crystal & case & functional & remark & result \\
\hline
amorphous Ga-Zn oxide (Ga:Zn = 1:2) & Zn atom (bonded to 4 O; 2.10 Å from the defect) at an O vacancy with one H 3.9 Å away (charge -1; as H on metal; the missing O was bonded to 4 Zn; the metals nearest to the vacant site are Zn at 1.6 Å, Zn at 1.8 Å, Zn at 1.9 Å, Zn at 2.1 Å and Zn at 2.9 Å) & r²SCAN & such values missed their lab check; a learned potential made the glass; it may ionize in a larger cell; metals trap two of the electrons, and in HSE06 such forms are almost never as stable as charge +1 & quadrupole coupling C_Q of ⁶⁷Zn -19.4 MHz; field-gradient asymmetry η 0.55 \\
amorphous In-Ga-Zn oxide (In:Ga:Zn = 2:1:2) & Zn atom (bonded to 4 O; 3.90 Å from the defect) at an O vacancy (charge 0; the missing O was bonded to 2 In and 1 Zn; nearest metals In at 1.9 Å, Zn at 2.3 Å, Zn at 2.6 Å, In at 2.7 Å and Zn at 3.2 Å) & HSE06 on r²SCAN geometries & such values missed their lab check; a learned potential made the glass; it may ionize in a larger cell & quadrupole coupling C_Q of ⁶⁷Zn 27.9 MHz \\
amorphous In-Zn oxide (In:Zn = 1:3) & Zn atom (neighbours O at 1.93, 1.99 and 1.99 Å; H at 1.66 Å; nearest metal Zn at 2.82 Å; 1.66 Å from the defect) at an O vacancy holding one H (charge -1; as H on metal; the missing O was bonded to 1 In and 3 Zn; nearest metals In at 1.5 Å, Zn at 1.8 Å, Zn at 1.9 Å, Zn at 2.2 Å and In at 3.3 Å) & r²SCAN & such values missed their lab check; a learned potential made the glass; it may ionize in a larger cell; metals trap two of the electrons, and in HSE06 such forms are almost never as stable as charge +1; the sign means little, as η is near 1 & quadrupole coupling C_Q of ⁶⁷Zn -18.9 MHz; field-gradient asymmetry η 0.93 \\
a-In-Zn-O (cation ratio In:Zn = 5:1) & Zn atom (bonded to 4 O; 3.39 Å from the defect) at an O vacancy holding one H (charge +1; as H on metal; the missing O was bonded to 3 In; nearest metals In at 1.9 Å, In at 2.0 Å, In at 2.1 Å, Zn at 3.5 Å and In at 3.5 Å) & LAK on r²SCAN geometries & such values missed their lab check; a learned potential made the glass & quadrupole coupling C_Q of ⁶⁷Zn -24.2 MHz \\
amorphous In-Ga-Zn oxide (In:Ga:Zn = 1:3:6) & Zn atom (bonded to 3 O and 1 H; to 4 O without the defect; 1.68 Å from the defect) at an O vacancy holding two H (charge +2; as one H on metal and a hydroxyl; the missing O was bonded to 4 Zn; nearest metals Zn at 1.8 Å, Zn at 2.1 Å, Zn at 2.7 Å, Zn at 2.9 Å and Ga at 3.5 Å) & LAK on r²SCAN geometries & such values missed their lab check; a learned potential made the glass & quadrupole coupling C_Q of ⁶⁷Zn -10.6 MHz \\
a-Ga-Zn-O (cation ratio Ga:Zn = 1:1) & Zn atom (bonded to 4 O; 3.50 Å from the defect) at interstitial H (charge -1; as H on metal; nearest metals Zn at 1.6 Å, Zn at 2.0 Å, Zn at 3.2 Å, Ga at 3.2 Å and Zn at 3.5 Å) & r²SCAN & such values missed their lab check; a learned potential made the glass; usually not the lowest form at this charge & quadrupole coupling C_Q of ⁶⁷Zn 29.2 MHz; field-gradient asymmetry η 0.69 \\
a-In-Zn-O (cation ratio In:Zn = 2:1) & Zn atom (bonded to 5 O at 1.90 to 2.48 Å), defect-free, quenched sample 4 & HSE06 on r²SCAN geometries & such values missed their lab check; a learned potential made the glass & quadrupole coupling C_Q of ⁶⁷Zn 46.6 MHz \\
amorphous In-Ga-Zn oxide (In:Ga:Zn = 5:1:3) & Zn atom (bonded to 4 O; 3.85 Å from the defect) at interstitial H (charge -1; as a hydroxyl; nearest metals In at 2.3 Å, Zn at 2.5 Å, In at 2.5 Å, In at 2.7 Å and Zn at 3.0 Å) & LAK on r²SCAN geometries & such values missed their lab check; a learned potential made the glass; metals trap two of the electrons, and in HSE06 such forms are almost never as stable as charge +1; includes a lasting rearrangement of the glass & quadrupole coupling C_Q of ⁶⁷Zn 21.1 MHz \\
amorphous In-Ga-Zn oxide (In:Ga:Zn = 2:1:3) & Zn atom (bonded to 4 O; 3.75 Å from the defect) at an O vacancy holding two H (charge +2; as one H on metal and a hydroxyl; the missing O was bonded to 2 In and 2 Zn; nearest metals In at 2.1 Å, In at 2.2 Å, Zn at 2.6 Å, Zn at 3.1 Å and Zn at 3.2 Å) & LAK on r²SCAN geometries & such values missed their lab check; a learned potential made the glass & quadrupole coupling C_Q of ⁶⁷Zn -27.3 MHz \\
a-Ga-Zn-O (cation ratio Ga:Zn = 1:5) & Zn atom (bonded to 4 O and 1 H; to 4 O without the defect; 1.77 Å from the defect) at an O vacancy holding two H (charge 0; as two H on metals; the missing O was bonded to 4 Zn; nearest metals Zn at 2.0 Å, Zn at 2.1 Å, Zn at 2.4 Å, Zn at 2.8 Å and Zn at 2.9 Å) & LAK on r²SCAN geometries & such values missed their lab check; a learned potential made the glass; includes a lasting rearrangement of the glass & quadrupole coupling C_Q of ⁶⁷Zn 12.2 MHz \\
amorphous In-Ga-Zn-O (In:Ga:Zn = 1:1:4) & Zn atom (bonded to 4 O; 3.82 Å from the defect) at an O vacancy holding one H (charge +1; as H on metal; the missing O was bonded to 1 In, 1 Ga and 2 Zn; nearest metals Ga at 1.8 Å, Zn at 2.0 Å, In at 2.5 Å, Zn at 2.6 Å and Ga at 3.2 Å) & HSE06 on r²SCAN geometries & such values missed their lab check; a learned potential made the glass & quadrupole coupling C_Q of ⁶⁷Zn -27.9 MHz \\
amorphous In-Ga-Zn-O (In:Ga:Zn = 3:2:1) & Zn atom (bonded to 4 O; 3.74 Å from the defect) at an O vacancy (charge +2; the missing O was bonded to 1 In, 1 Ga and 1 Zn; nearest metals Ga at 2.2 Å, In at 2.5 Å, Zn at 2.6 Å, In at 3.1 Å and Ga at 3.5 Å) & r²SCAN & such values missed their lab check; a learned potential made the glass & quadrupole coupling C_Q of ⁶⁷Zn -25.0 MHz; field-gradient asymmetry η 0.55 \\
amorphous In-Ga-Zn-O (In:Ga:Zn = 3:1:2) & Zn atom (neighbours O at 1.91, 2.01 and 2.05 Å; H at 1.67 Å; nearest metal Zn at 2.66 Å; 1.67 Å from the defect) at an O vacancy with one H 4.0 Å away (charge -1; as H on metal; the missing O was bonded to 2 In and 2 Zn; the metals nearest to the vacant site are In at 1.3 Å, In at 1.7 Å, In at 2.8 Å, Zn at 3.8 Å and Ga at 3.8 Å) & r²SCAN & such values missed their lab check; a learned potential made the glass; metals trap two of the electrons, and in HSE06 such forms are almost never as stable as charge +1; the sign means little, as η is near 1 & quadrupole coupling C_Q of ⁶⁷Zn -21.6 MHz; field-gradient asymmetry η 0.95 \\
amorphous In-Ga-Zn-O (In:Ga:Zn = 1:2:1) & Zn atom (bonded to 5 O; to 6 O without the defect; 2.64 Å from the defect) at an O vacancy holding one H (charge +1; as H on metal; the missing O was bonded to 2 Ga and 1 Zn; nearest metals Ga at 1.6 Å, Zn at 2.6 Å, Ga at 2.7 Å, Ga at 2.9 Å and Ga at 3.1 Å) & r²SCAN & such values missed their lab check; a learned potential made the glass & quadrupole coupling C_Q of ⁶⁷Zn -17.1 MHz; field-gradient asymmetry η 0.09 \\
amorphous In-Zn oxide (In:Zn = 1:2) & Zn atom (bonded to 4 O; to 5 O without the defect; 3.80 Å from the defect) at interstitial H (charge -1; as a hydroxyl; nearest metals Zn at 2.4 Å, Zn at 2.4 Å, Zn at 2.4 Å, Zn at 2.4 Å and In at 2.5 Å) & r²SCAN & such values missed their lab check; a learned potential made the glass; it may ionize in a larger cell; metals trap two of the electrons, and in HSE06 such forms are almost never as stable as charge +1 & quadrupole coupling C_Q of ⁶⁷Zn -35.4 MHz; field-gradient asymmetry η 0.13 \\
amorphous In-Ga-Zn-O (In:Ga:Zn = 1:3:2) & Zn atom (bonded to 4 O; 2.41 Å from the defect) at interstitial H (charge -1; as H on metal; nearest metals Ga at 1.6 Å, Zn at 2.3 Å, Zn at 2.4 Å, Ga at 2.7 Å and Zn at 3.1 Å) & HSE06 on r²SCAN geometries & such values missed their lab check; a learned potential made the glass; usually not the lowest form at this charge & quadrupole coupling C_Q of ⁶⁷Zn -22.7 MHz \\
amorphous In-Ga-Zn oxide (In:Ga:Zn = 5:1:6) & Zn atom (bonded to 5 O at 2.01 to 2.19 Å), defect-free, quenched sample 5 & HSE06 on r²SCAN geometries & such values missed their lab check; a learned potential made the glass & quadrupole coupling C_Q of ⁶⁷Zn 7.1 MHz \\
a-In-Zn-O (cation ratio In:Zn = 1:5) & Zn atom (bonded to 3 O and 1 H; to 4 O without the defect; 1.74 Å from the defect) at interstitial H (charge -1; as H on metal; nearest metals Zn at 1.7 Å, Zn at 1.7 Å, Zn at 1.7 Å, Zn at 3.3 Å and Zn at 3.4 Å) & HSE06 on r²SCAN geometries & such values missed their lab check; a learned potential made the glass; usually not the lowest form at this charge & quadrupole coupling C_Q of ⁶⁷Zn -20.2 MHz \\
amorphous In-Ga-Zn-O (In:Ga:Zn = 1:4:1) & Zn atom (bonded to 4 O; 3.60 Å from the defect) at an O vacancy holding one H (charge -1; as H on metal; the missing O was bonded to 1 In, 1 Ga and 1 Zn; nearest metals Ga at 1.5 Å, In at 1.8 Å, Zn at 2.3 Å, In at 3.4 Å and Ga at 3.6 Å) & r²SCAN & such values missed their lab check; a learned potential made the glass; metals trap two of the electrons, and in HSE06 such forms are almost never as stable as charge +1 & quadrupole coupling C_Q of ⁶⁷Zn -26.4 MHz; field-gradient asymmetry η 0.83 \\
a-Ga-Zn-O (cation ratio Ga:Zn = 2:1) & Zn atom (bonded to 5 O; to 6 O without the defect; 3.60 Å from the defect) at an O vacancy holding one H (charge +1; as H on metal; the missing O was bonded to 3 Ga; nearest metals Ga at 1.7 Å, Ga at 2.1 Å, Ga at 3.0 Å, Ga at 3.0 Å and Zn at 3.1 Å) & LAK on r²SCAN geometries & such values missed their lab check; a learned potential made the glass & quadrupole coupling C_Q of ⁶⁷Zn 18.8 MHz \\
a-In-Zn-O (cation ratio In:Zn = 1:1) & Zn atom (bonded to 4 O; 2.86 Å from the defect) at interstitial H (charge +1; as a hydroxyl; nearest metals Zn at 2.5 Å, Zn at 2.5 Å, In at 2.6 Å, Zn at 2.9 Å and Zn at 2.9 Å) & HSE06 on r²SCAN geometries & such values missed their lab check; a learned potential made the glass & quadrupole coupling C_Q of ⁶⁷Zn 27.2 MHz \\
amorphous In-Ga-Zn-O (In:Ga:Zn = 3:1:1) & Zn atom (neighbours O at 1.99, 2.01 and 2.04 Å; H at 1.63 Å; nearest metal Zn at 3.16 Å; 1.63 Å from the defect) at interstitial H (charge -1; as H on metal; nearest metals Zn at 1.6 Å, In at 2.3 Å, In at 2.6 Å, Zn at 3.7 Å and Ga at 3.7 Å) & r²SCAN & such values missed their lab check; a learned potential made the glass; usually not the lowest form at this charge; includes a lasting rearrangement of the glass; the sign means little, as η is near 1 & quadrupole coupling C_Q of ⁶⁷Zn -12.0 MHz; field-gradient asymmetry η 0.91 \\
amorphous In-Ga-Zn oxide (In:Ga:Zn = 1:1:2) & Zn atom (bonded to 4 O at 1.90 to 2.13 Å), defect-free, quenched sample 8 & HSE06 on r²SCAN geometries & such values missed their lab check; a learned potential made the glass & quadrupole coupling C_Q of ⁶⁷Zn 30.7 MHz \\
amorphous In-Ga-Zn-O (In:Ga:Zn = 4:1:1) & Zn atom (bonded to 4 O; 3.52 Å from the defect) at an O vacancy with one H 4.0 Å away (charge -1; as H on metal; the missing O was bonded to 4 In; the metals nearest to the vacant site are In at 1.7 Å, In at 1.9 Å, In at 2.0 Å, Zn at 3.7 Å and Ga at 3.8 Å) & LAK on r²SCAN geometries & such values missed their lab check; a learned potential made the glass; metals trap two of the electrons, and in HSE06 such forms are almost never as stable as charge +1; the sign means little, as η is near 1 & quadrupole coupling C_Q of ⁶⁷Zn -13.6 MHz \\